Simulation summary

* C20H20S2 [P-1], at 0.5 GPa: evGW0@r2SCAN calculated E_g (direct) 4.670 eV